DFT results

formula & symmetry & theory & result \\
\hline
Mn2CoInN & P4/mmm & r²SCAN & principal EFG component V$_{zz}$ at the N site 1.42 ×10²¹ V/m²; nitrogen electric field gradient (EFG) asymmetry parameter 0.30; unsigned quadrupole coupling constant (QCC) of N 0.703 MHz; highest-frequency N NQR line 0.579 MHz \\
CaMgCu2 & R-3m & r²SCAN & σ$_{abs}$/V for a small spherical nanoparticle in water at λ = 400–700 nm 36 μm²/μm³; σ$_{abs}$/V for a small spherical nanoparticle in water at λ = 700–1350 nm 4.9 μm²/μm³ \\
Li$_{4}$YTaO$_{6}$ & No. 5 & r²SCAN & density of states effective mass for electrons 1.9 m_0; CB effective density of states at 300 K 6.5e+19 cm^-3; energy separation to the next conduction band 0.36 eV; m$_{h}$ 2.9 m_0; density of states effective mass of holes 6.6 m_0; 300 K effective density of valence-band states N$_{V}$ 4.3e+20 cm^-3 \\
Ti2V2In & I4/mmm & r²SCAN & L* value 78; redness (a*) 1; CIE b* -1; CIELAB chroma C* 2 \\
Y$_{10}$Sn$_{3}$Te$_{3}$ & No. 189 & r²SCAN & shortest Y–Te bond length 3.06 Å; shortest Y–Sn bond length 3.07 Å; Y–Y nearest-neighbor distance 3.16 Å \\
La$_{2}$ScCu$_{3}$Ge$_{4}$ & No. 115 & r²SCAN & Bader partial charge averaged over La sites 1.54 e; Bader partial charge averaged over Sc sites 1.49 e; Bader partial charge averaged over Cu sites -0.32 e; Bader partial charge averaged over Ge sites -0.90 e \\
NbNi$_{12}$Ge$_{3}$ & No. 123 & r²SCAN & Drude plasma energy ħΩ_p 2.06 eV; rms electron group velocity at E$_{F}$ 2.89 ×10⁵ m/s; ρλ 34.0 ×10⁻¹⁶ Ω m²; minimum plasma frequency 1.00 eV; ω$_{p}$,max 2.42 eV; ρλ product along the best axis 24.5 ×10⁻¹⁶ Ω m² \\
(NH4)2Si(NH3)S3·2NH3 & P-1 & r2SCAN+rVV10 & Si 3p orbital occupancy per atom 2.0; centroid of the occupied Si 3p PDOS (E$_{VBM}$ = 0) -6.06 eV; N 2p orbital occupancy per atom 4.3; centroid of the occupied N 2p PDOS (E$_{VBM}$ = 0) -6.68 eV; H 1s orbital occupancy per atom 0.5; centroid of the occupied H 1s PDOS (E$_{VBM}$ = 0) -7.50 eV \\